Calculated properties

YAl3N4 (space group Cm), Rh on Y's site, an ordered alloy / DFT (r2SCAN) / nearest-neighbour Rh–N distance, charge state +3: 1.88 Å / Rh displacement from the ideal lattice site, charge state +3: 0.02 Å / nearest-neighbour Rh–N distance, charge state +2: 1.87 Å / Rh displacement from the ideal lattice site, charge state +2: 0.06 Å / nearest-neighbour Rh–N distance, charge state +1: 1.95 Å / Rh displacement from the ideal lattice site, charge state +1: 0.05 Å
diamond cubic elemental silicon, gold-oxygen pair (Au_Si–O_i), N↑ − N↓ equivalent to 1 μB at q = 0 and 0 μB at q = -1 / DD-r2SCAN + one-dimensional multiphonon theory with HSE06 coupling (remark: from an extrapolated curve; other routes probably dominate; such values missed their lab check badly, and real capture can be far faster) / direct multiphonon hole capture cross-section at 300 K, charge state -1: 4.9e-23 cm²
the aqueous cleavage of the B-O bond of BF2-OSi(OH)3 (a cluster model of borosilicate glass) by F⁻, 3 further explicit waters, etchant at 1 mol/L, associative path / DLPNO-CCSD(T)/CBS//B3LYP-D4 plus ωB97M-V/SMD solvation (remark: this method missed its lab check; no saddle was found, so a constrained structure stands in for it) / free energy of TS1 (B–O formation with H transfer) relative to the isolated reactants at 25 °C: 13.4 kJ/mol
sequential thermal exposure of Sc/Si-terminated ScSi(010) (axes c < a < b) to ScBr3 and then SiH3CH3 for ScSi ALD, doses: 10 Pa for 2 s then 100 Pa for 10 s, with 5 s purges / a mean-field microkinetic model on RPBE//rev-vdW-DF2 (worse than guessing on published processes) (remark: this model missed its lab check; the model has no silicide that is richer in Si; no growth of ScSi; that may be false, as this functional puts deposition too far uphill) / net Sc GPC at 200 °C: 0.00 atoms/nm² / net Sc GPC at 300 °C: 0.00 atoms/nm² / net Sc GPC at 400 °C: 0.00 atoms/nm²
α-quartz silicon(IV) oxide (space group P3_221), silver atom occupying a silicon lattice site (Ag_Si), N↑ − N↓ equivalent to 2 μB at q = +1 and 1 μB at q = 0 / hybrid DFT (HSE06) (remark: the same atoms are lower as another defect) / donor level (+1/0) above Ev: 0.64 eV / donor ionization energy (+1/0): 7.19 eV
IrO2/o-ZrO2/IrO2 stack in short circuit ((001)-oriented Pca2_1 film, O-terminated (100) electrodes), 8 cation planes thick, rutile IrO2 strained to fit the film, single domain, polarization counted from cubic fluorite, polarized from bottom to top, with one O moved from the film's outermost layer into the electrode at the top interface, one per 80 Å², neutral cell / LDA on r2SCAN+rVV10 geometries (remark: the same calculation in r2SCAN+rVV10 missed its lab check; an electrode reconstructed; the film didn't stay uniform, so its phase and any polarization are only the starting ones) / energy to transfer that O atom into the electrode: 5.65 eV
clean (100) surface of copper, O atom (in C5MoO5; bonded to C; one of 5 alike) of reacted Mo(CO)6 (split into C5MoO5 (on Cu) and CO (on Cu)), surface coverage 0.99 nm⁻² / r2SCAN ΔSCF on r2SCAN+rVV10 geometries (remark: not checked against measurements; other products may be lower) / O 1s XPS chemical shift (work function of the adsorbate-free surface added) from O bound to C in gas-phase molybdenum hexacarbonyl: -3.06 eV / initial-state part of the O 1s shift (relative to O bonded to C in gaseous hexacarbonylmolybdenum, after adding the adsorbate-free surface's work function): -0.51 eV / final-state (screening) part of the O 1s shift (relative to O bonded to C in gaseous hexacarbonylmolybdenum, after adding the adsorbate-free surface's work function): -2.55 eV
the reaction Al(C2H5)(Cp)* → Al(C2H5)* + (Cp)* on Al/Ir-terminated IrAl(110) / harmonic transition-state theory on RPBE//rev-vdW-DF2 (remark: an adsorbate's ring lies on the surface, and has nearly left its metal; the barrier may be too low, as DFT didn't follow the whole path) / decadic logarithm of the forward rate coefficient in s⁻¹ at 200 °C: 1.5 / decadic logarithm of the forward rate coefficient in s⁻¹ at 300 °C: 3.6 / decadic logarithm of the forward rate coefficient in s⁻¹ at 400 °C: 5.1
SrSnO3 perovskite, 0% biaxial strain in the (001) film plane, Pnma symmetry, axes of the pseudocubic cell with a ≤ b / r2SCAN+rVV10 (remark: this method missed its lab check; r2SCAN+rVV10 missed a lab check of how strain shifts anatase's soft mode) / soft-mode share of the a-axis lattice permittivity: 0.24 / fraction of the c-axis ionic permittivity due to the soft mode: 0.23
TaC/o-HfO2/TaC stack in short circuit ((001)-oriented Pca2_1 film, C-terminated (111) electrodes), 8 cation planes thick, rock-salt TaC strained to fit the film, single domain, polarization counted from cubic fluorite / TASK on r2SCAN+rVV10 geometries (remark: the same calculation in r2SCAN+rVV10 missed its lab check; an electrode reconstructed; an interface reacted; includes any change in the interface's bonding) / ΔφBn on switching P from pointing toward the electrode to pointing away from it: -0.95 eV
clean RuO2(110), ordered monolayer of the phosphonic acid C18H39O3P (R-PO(OH)2 → RPO3H* + H*, R = octadecyl, H* on a surface anion), packing density 3.4 molecules/nm², 2 per supercell / BEEF-vdW on rev-vdW-DF2 geometries (remark: not checked against measurements; r2SCAN+rVV10's magnetism here may be an artefact; a proton has passed between the heads, so the equation gives their average form; without spin, though the layer may be magnetic) / energy of reaction per attached molecule starting from the unfunctionalised substrate and the gas (negative if downhill): -3.50 eV
bare Ta(110), Si atom (in C6H18N3Si; bonded to 3 N, and to Ta of the surface) of reacted SiH(NMe2)3 (split into C6H18N3Si (on Ta) and H (on Ta)), coverage 0.81 per nm² / r2SCAN ΔSCF on r2SCAN+rVV10 geometries (remark: not checked against measurements; other products may be lower) / core-level Si 2p3/2 binding-energy shift (relative to Si bonded to H and 3 N in gaseous SiH(NMe2)3, after adding the adsorbate-free surface's work function): -0.61 eV / initial-state part of the Si 2p3/2 shift (relative to Si bonded to H and 3 N in gaseous SiH(NMe2)3, after adding the adsorbate-free surface's work function): 2.14 eV / final-state (screening) part of the Si 2p3/2 shift (relative to Si bonded to H and 3 N in gaseous SiH(NMe2)3, after adding the adsorbate-free surface's work function): -2.75 eV
4H-SiC (space group P63mc), P on C's site next to Ti on Si's site, in its lowest form at each charge / DFT (r2SCAN) (remark: not checked against measurements) / defect relaxation volume for q = 0: 16.8 Å^3 / formation energy sensitivity to equibiaxial tensile strain in the (001) plane for the defect with charge 0, ∂E_form/∂ε: -559 meV/% / strain derivative of the defect formation energy for uniaxial stress along [100] (tensile strain positive), charge state 0, minimum over defect orientations: -226 meV/% / maximum ∂E_form/∂ε over orientations, uniaxial tension along [100] with lateral relaxation, charge state 0: -218 meV/%
otherwise clean InN(10-10), reaction NH3(g) + H* → NH2* + H2(g) (exchange with a surface group; the molecule's H atom bonds to the surface group's H atom, and the rest of the molecule stays on the surface) at a surface In atom, 1.61 nm² cell / r2SCAN+rVV10 (remark: not checked against measurements; a lower path may exist) / activation barrier relative to the adsorbed state: 1.71 eV / apparent barrier referenced to separated reactants: 0.17 eV / energy barrier of the reverse surface reaction, from adsorbed products: 0.64 eV
formation of Rh* and PF3* from Rh(PF3)* on Rh(111) precovered with 6.0 × 10¹⁴ P atoms/cm², 1.01 nm² of surface per periodic cell / harmonic transition-state theory on r2SCAN+rVV10//rev-vdW-DF2 (remark: the same calculation in rev-vdW-DF2 missed its lab check on clean surfaces' barriers; the barrier may be too high, as the path starts above the reactants' lowest state; the slab's lower magnetic state isn't used) / decadic logarithm of the forward rate coefficient in s⁻¹ at 200 °C: 4.5 / decadic logarithm of the forward rate coefficient in s⁻¹ at 300 °C: 5.8 / decadic logarithm of the forward rate coefficient in s⁻¹ at 400 °C: 6.8
HF-exposed β-Si3N4(10-10) with 4.5 NH2/nm² and 4.5 NH/nm², after 3.0 HF/nm² had adsorbed, simulation cell with a 1.32 nm² cross-section parallel to the surface / r2SCAN+rVV10 / mean net atomic charge (Bader) before modification, surface N that gains 1 added H neighbors: -1.57 e / avg. Bader partial charge, surface N carrying 1 added H, after modification: -1.12 e
amorphous 3:2:1 indium-gallium-zinc oxide, O atom (bonded to 2 Ga and 1 Zn; 2.89 Å from the defect) at an O vacancy (charge 0; the missing O was bonded to 1 In and 2 Ga; nearest metals Ga at 1.5 Å, In at 1.9 Å, Ga at 2.2 Å, Ga at 3.4 Å and Ga at 3.5 Å) / DFT (r2SCAN) (remark: such values missed their lab check; a learned potential made the glass) / ¹⁷O quadrupolar coupling constant C_Q: 5.32 MHz / electric field gradient asymmetry parameter: 0.23
polar orthorhombic (Pca21) ZrO2 with In on 6.25% of the cation sites and compensating vacancies on 1.56% of the O sites, (111) film at +2% biaxial strain, one quasi-random Zr30In2O63 cell, lowest unconstrained path found for polarization reversal in 32 formula units / DFT-LDA (remark: not checked against measurements; its saddle is one of uniform reversal) / ferroelectric switching barrier: 11.7 meV per formula unit
polar orthorhombic (Pca21) HfO2 with Ti on 6.25% of the cation sites, (111) film at -2% biaxial strain, one quasi-random Hf30Ti2O64 cell, uniform polarization reversal with oxygen crossing the cation planes, through Pbcm / r2SCAN+rVV10 (remark: this method missed its lab check; real films switch at far lower fields) / intrinsic coercive field from max. dE/dP along the path, forward switching: 16.7 MV/cm / backward intrinsic coercive field (maximum-slope estimate from the switching path): 16.1 MV/cm
hydrogenated amorphous silicon carbide (SiC:H) with 42% H (modelled as Si40C44H60), reaction Si-C + HCl → Si-Cl + H-C of one molecule with one Si-C bond, at one 1.89 Å bond picked for a low product, with the attacked Si bonded to 4 C, and the leaving C to 1 H and 3 Si at angles of 84°, 113° and 116° to the bond / r2SCAN+rVV10 (remark: this method missed its lab check on reaction energies; the glass is a bond-switching model) / E(product) − E(empty glass) − E(free molecule): -1.66 eV
vitreous TiSi2O6, reaction Ti-O + NH3 → Ti-NH2 + H-O of one molecule with one Ti-O bond, attack at Ti 6-fold coordinated by O, leaving O 3-fold coordinated by Ti at 92° and 98° to the reacting bond, one 2.18 Å bond chosen for low product energy / PBE0-D3(BJ) on r2SCAN+rVV10 geometries (remark: a learned potential made the glass) / calculated Eg(Γ) before the molecule arrives: 5.79 eV / calculated supercell band gap at Γ with the unreacted molecule nearby: 5.57 eV / calculated transition-state band gap at Γ: 5.44 eV / calculated HOMO–LUMO gap of the product cell at Γ: 5.55 eV
amorphous In-Ga oxide (In:Ga = 2:1), O atom (bonded to 2 In and 2 Ga; 2.54 Å from the defect) at an O vacancy holding one H (charge -1; as H on metal; the missing O was bonded to 2 In and 2 Ga; nearest metals In at 1.6 Å, In at 2.0 Å, Ga at 2.2 Å, Ga at 3.0 Å and Ga at 3.3 Å) / DFT (r2SCAN) (remark: not checked against measurements; a learned potential made the glass; it may ionize in a larger cell; metals trap two of the electrons, and in HSE06 such forms are almost never as stable as charge +1; includes a lasting rearrangement of the glass; without the cell's charged background, about 0.2 eV higher per unit of positive charge; with the core hole its sign may differ) / O 1s XPS binding energy shift (initial-state approximation) referenced to the mean of all O sites in the defect-free film: 0.36 eV / initial-state O 1s core-level binding energy shift relative to the same atom in the defect-free structure: -0.04 eV
reaction cyclo[CH2CH2CHCHCH]* → CpH* + H* on Mo/Si-terminated tetragonal MoSi2(110) / rev-vdW-DF2 (remark: this method missed its lab check) / ETS − EIS, with the adsorbed reactant as initial state: 0.44 eV
bare W(110), surface W atom (bonded to 10 W, and to Si and I of the adsorbate; 0.1 Å above the adsorbate-free surface's top heavy atom; one of 2 alike) beside intact adsorbed SiH2I2, coverage 0.88 per nm² / r2SCAN+rVV10 (remark: at best metastable, as a reacted form is lower) / shortest W–W bond: 2.72 Å / largest bond length d(W–W): 3.21 Å / length of the W-Si bond to the adsorbed species: 2.88 Å / length of the W-I bond to the adsorbed species: 2.98 Å
amorphous 1:4:1 indium-gallium-zinc oxide, O atom (bonded to 2 Ga and 1 Zn; 3.18 Å from the defect) at an O vacancy holding two H (charge +2; as one H on metal and a hydroxyl; the missing O was bonded to 3 Ga; nearest metals Ga at 1.5 Å, Zn at 2.9 Å, Ga at 3.0 Å, Ga at 3.0 Å and Ga at 3.0 Å) / DFT (r2SCAN) (remark: not checked against measurements; a learned potential made the glass; includes a lasting rearrangement of the glass; without the cell's charged background, about 0.2 eV higher per unit of positive charge; with the core hole its sign may differ) / O 1s XPS binding energy shift (initial-state approximation) referenced to the mean of all O sites in the defect-free film: 0.77 eV / initial-state O 1s core-level binding energy shift relative to the same atom in the defect-free structure: 0.41 eV
protolytic cleavage of a ligand from HfF4 by HN(CH3)2 yielding Hf(N(CH3)2)F3 and HF in the gas phase / PW6B95-D3(BJ)//ωB97X-D3(BJ) (remark: the same calculation in ωB97M-V missed its lab check on transition metals' reaction enthalpies) / enthalpy change of the reaction at 298 K: 100.7 kJ/mol
zinc on the aluminum site near the interface of a-Al2O3 on a-In3GaZn2O8, 5-coordinated site (all O) in amorphous In3GaZn2O8, 0.3 Å away from interface 1 / hybrid DFT (HSE06) (remark: one site in one model; a metastable level; this method missed its lab check) / (0/-1) charge transition level above the a-In3GaZn2O8 VBM: 1.03 eV / E_CBM(a-In3GaZn2O8) − ε(0/-1): 1.23 eV / (0/-1) charge transition level above the a-Al2O3 VBM: 0.86 eV / E_CBM(a-Al2O3) − ε(0/-1): 4.58 eV
elemental ruthenium (space group P6_3/mmc), ordered substitutional alloy with P occupying 1/16 of the Ru sites, neutral Ru15P cell of symmetry Pm, in tension along [0001], other stresses relaxed / DFT (r2SCAN) (remark: run without spin, though a magnetic state lies lower at the highest stress; the cell distorts with no load, and only one orientation of that was followed) / σ_true (tension, ε = 10.6%): 30.5 GPa / σ_true (tension, ε = 11.2%): 29.7 GPa / σ_true (tension, ε = 12.5%): 28.7 GPa
bare bixbyite Y2O3(111), F atom (in F5Mo; bonded to Mo; F-Mo 1.86 Å) of reacted MoF6 (split into F5Mo (on O and Y) and F (on Y)), coverage 0.52 per nm² / r2SCAN ΔSCF on r2SCAN+rVV10 geometries (remark: not checked against measurements; other products may be lower; less sure, as electrons probably drifted into a level that the hole pulls down) / F 1s core-electron binding energy shift (ΔCEBE) relative to F bound to Mo in an isolated MoF6 molecule: -3.50 eV / screening contribution to the F 1s binding energy shift with respect to F bound to Mo in gaseous MoF6: -1.56 eV
clean (110)-oriented GaAs surface, reaction PH2C(CH3)3(g) → PHC(CH3)3* + H* (dissociative adsorption; PHC(CH3)3 goes to the As atom and H to the Ga atom) at two top atoms that face each other across a trough (bare Ga and bare As), cell cross-section 1.35 nm² parallel to the surface / HSE06-D3(BJ)//r2SCAN+rVV10 (remark: r2SCAN+rVV10 missed its lab check on barriers; a higher saddle may lie on the way) / activation barrier relative to the adsorbed state: 1.31 eV / apparent barrier referenced to separated reactants: -0.11 eV / activation energy for the back reaction: 0.33 eV
vitreous ZnSnO3, reaction Zn-O + H2O → Zn-OH + H-O of one molecule with one Zn-O bond, at a 1.99 Å Zn–O bond taken as representative, attacked Zn coordinated to 4 O, leaving O to 4 Zn at angles of 90°, 109° and 113° to the bond, FS / r2SCAN+rVV10 (remark: a learned potential made the glass; other bonds change too; the search may have missed a lower form) / q_Bader(attacked Zn): 1.30 e / partial charge (Bader) on the leaving O: -1.26 e / QTAIM charge of the molecule's O atom: -1.30 e / AIM charge on the hydrogen atom being transferred: 0.62 e
vitreous SnO2, reaction Sn-O + CH3OH → Sn-OCH3 + H-O of one molecule with one Sn-O bond, representative scissile bond of 2.13 Å, attacked Sn center 6-fold coordinated by O, departing O 3-fold by Sn, angled 99° and 105° from that bond / PBE0-D3(BJ) on r2SCAN+rVV10 geometries (remark: a learned potential made the glass; the molecule falls apart with no barrier; the attacked bond doesn't fully break) / calculated HOMO–LUMO gap of the product cell at Γ: 2.92 eV